When tetrakis(dimethylamido)molybdenum adsorbed on a full inhibitor layer of aniline (bound by aniline → C6H6N* + ½ H2; 2.7 per nm²), less one molecule per cell, on clean tungsten (110) surface (cell footprint 1.48 nm²) is calculated with r2SCAN+rVV10 (remark: its electronic state is in doubt), the shortest adsorbate–surface H–W distance (H of the adsorbate, W of the surface) is 3.22 angstrom, the z-position of the precursor Mo relative to the top heavy atom of the undisturbed layer is 3.5 angstrom and the Q_Bader(adsorbate) is 0.12 e.